Compound, Symmetry, System, Functional, Remark, Calculated band gap [eV], experimental value
Pt2 S1 Se5 Zr1, P3m1, -, GFN1-xTB (tight binding), doubtful: it relaxed to a cell whose proportions differ from the given one's by over 8%, 0.0, -
Sr2Ca2Mg2Sb3As, Cm, -, HSE06, -, 1.3, -
ordered chalcopyrite zinc tin phosphide, -, biaxially strained by +2% in the (001) plane, B3LYP, -, 1.8, unstrained ZnSnP2 (I-42d): band gap 1.45 eV (298 K)
calcium iodide (CaI2), P-62m, -, r2SCANh, -, 3.9, CaI2 (P-3m1): band gap 6.0 eV